HSE06 on r2SCAN geometries gives an In atom (bonded to 5 O at 2.08 to 2.21 Å) (the 2nd highest in coupling of 3 such) in amorphous In2O3 (defect-free, quenched sample 1) (remark: such values missed their lab check, which had only other elements; a learned potential made the glass) a ¹¹⁵In C_Q of 160 MHz.

DD-r2SCAN gives a Ta_{i} center in monoclinic hafnium oxide (P21/c) (μ_tot(q = 0) = 1 μB, μ_tot(q = -1) = 0 μB) an ε(-/0) − E_v of 5.60 eV and an E_c − ε(-/0) of 0.98 eV.

r2SCAN on r2SCAN+rVV10 geometries predicts that an N atom (in C10H31N5Ta; bonded to H, 2 C and Ta; donating an H bond to O) of reacted Ta(NMe2)5 (turned into C10H31N5Ta (with H from the slab, on O)) on amorphous Al2O3 with a surface OH density of 7.2 nm⁻² (at a coverage of 0.45/nm²) (remark: one small patch, and a learned potential made the glass; the surface is metastable, as it has a lower form; other products may be lower) has a ground-state Bader charge of N of -1.23 e, a N Bader charge (core-hole state, incl. hole charge) of -1.23 e and an adsorbate's uptake of Bader electrons in response to core ionisation (overstates the charge transfer) of 0.10.

ωB97X-D3(BJ) gives gaseous GaMe2I⁻ (doublet, anion of: iododimethylgallium) a gallium–carbon distance (centre to ligand) of 2.023 Å, a d(Ga–I) of 2.684 Å, a C-Ga-C bond angle of 113 degrees and a C–Ga–I interatomic angle of 104 degrees.

transition-state theory on ωB97M-V//PBE0-D3(BJ) predicts that the gas-phase reaction Zn(OiPr)2 + H2S → Zn(OiPr)(SH) + iPrOH (remark: not checked against measurements; the reactants first form a complex; the barrier from the reactants' complex may be much higher) has a log10 of the effective first-order rate constant in s⁻¹ for 100 Pa of coreactant at 200 °C of 3.2, a log10 of the effective first-order rate constant in s⁻¹ for 100 Pa of coreactant at 300 °C of 3.0 and a log10 of the effective first-order rate constant in s⁻¹ for 100 Pa of coreactant at 400 °C of 2.9.

r2SCAN gives an O atom (bonded to 3 In; 3.44 Å from the defect) at interstitial H (charge +1; as a hydroxyl; nearest metals Ga at 2.4 Å, In at 2.6 Å, In at 2.9 Å, In at 3.1 Å and In at 3.3 Å) in amorphous multicomponent oxide with In, Ga and Zn cations in a mole ratio of 10:1:1 (remark: such values missed their lab check; a learned potential made the glass; includes a lasting rearrangement of the glass) an oxygen-17 quadrupolar coupling C_Q of 5.33 MHz and an electric field gradient asymmetry parameter of 0.26.

HSE06-D3(BJ)//r2SCAN+rVV10 gives the reaction O-H* + Ru(PhEt)(Et-chd) → O-Ru(PhEt)(Et-chd·H)* (Ru(PhEt)(Et-chd) = (1-ethyl-1,4-cyclohexadiene)(ethylbenzene)ruthenium) on OH-terminated amorphous SiO2 (4.1 OH nm⁻²) (simulation cell cross-section 1.45 nm²) (remark: r2SCAN+rVV10 missed its lab check on barriers; a higher saddle may lie on the way; a lower path may exist; an approximate top, which may be no true saddle; one patch of a glass that a learned potential made; the adsorbed and transition states count from slightly different forms of the surface; the slab has a lower form) a transition-state energy relative to the adsorbed state of 0.54 eV.

r2SCAN gives a Ni_{Ta} center in tantalum hemicarbide (Ta2C) (P-3m1) a net Bader charge of nickel of 0.03 e, a magnetic moment on the Ni atom of 0.0 μ_B, a V_rel of -4.5 Å³ and a d_min(Ni-C) of 2.15 Å.